Crystal; Space group; System; Functional; Remark; Result
reaction Al(acac)(CH3)2* → Al(CH3)2* + acac* on Al/Cu-terminated θ-CuAl2(101); -; acac: acetylacetonate; harmonic transition-state theory on r2SCAN+rVV10//rev-vdW-DF2; "the same calculation in rev-vdW-DF2 missed its lab check on barriers; the barrier may be far too high, as the path may not begin at the reactant's lowest pose; DFT didn't follow the whole path"; "decadic logarithm of the forward rate coefficient in s⁻¹ at 200 °C 5.7; decadic logarithm of the forward rate coefficient in s⁻¹ at 300 °C 7.2; decadic logarithm of the forward rate coefficient in s⁻¹ at 400 °C 8.2; log10 k_b (s⁻¹ per site, unit coverages) at 300 °C 7.0; log10 of the reactive sticking coefficient at 300 °C -1.6"
6-atom Sb cluster on the clean buckled-dimer Si(100)-p(2×2) surface; -; before reaction with the surface; DFT (PBEsol); the same calculation in r2SCAN+rVV10 missed its lab check; E(heaped or upright) − E(flat-lying) 0.64 eV
alpha-quartz SiO2; P3221; F on O's site next to interstitial H, net spin 1 μB at charge -1 and 0 μB at charge -2; HISS; "it has rearranged away from the named sites; one charge is never the lowest (negative U); the pair isn't bound at some charges; such values missed their lab check"; "vertical electron photoionization energy of the defect in charge state -2 3.80 eV; classical (Franck-Condon) emission energy for radiative hole capture at charge -2 5.17 eV"
S diffusion along the Σ3 (111)[1-10] symmetric tilt grain boundary in fcc Rh; -; -; DFT (PBEsol); the same calculation in r2SCAN missed its lab check; "substitutional S energy relative to the most stable S site there 0.00 eV; energy of the S–vacancy complex on Rh sites above the most stable S configuration there 1.20 eV; ΔE of the S interstitial or interstitialcy vs. the most stable S configuration there 1.12 eV"